DFT results

- Σ3 (44-5)/(-2-27) ATGB with a [1-10] tilt axis in bcc-W: r2SCAN (remark: not checked against measurements) work of separation from the relaxed surface energies of the pristine crystal 6.69 J m-2, ideal brittle fracture energy of the perfect lattice on the GB planes 7.92 J m-2
- (42-63) twin boundary of MoP in its WC-type structure: r2SCAN (remark: not checked against measurements) work of separation from the relaxed surface energies of the pristine crystal 2.89 J m-2, ideal brittle fracture energy of the perfect lattice on the GB planes 4.82 J m-2
- Σ9 (110) twist grain boundary in bcc Ta: r2SCAN (remark: not checked against measurements) work of separation from the relaxed surface energies of the pristine crystal 4.57 J m-2, ideal brittle fracture energy of the perfect lattice on the GB planes 5.13 J m-2
- fcc Al Σ3 (11 11 -1)/(115) [1-10] asymmetric tilt grain boundary: r2SCAN (remark: not checked against measurements) work of separation from the relaxed surface energies of the pristine crystal 1.85 J m-2, ideal brittle fracture energy of the perfect lattice on the GB planes 2.24 J m-2
- Σ17 (334) symmetric tilt CSL boundary about the [1-10] axis in fcc Ag: r2SCAN (remark: not checked against measurements; a lower structure may exist; may depend on the cell's size) work of separation from the relaxed surface energies of the pristine crystal 1.62 J m-2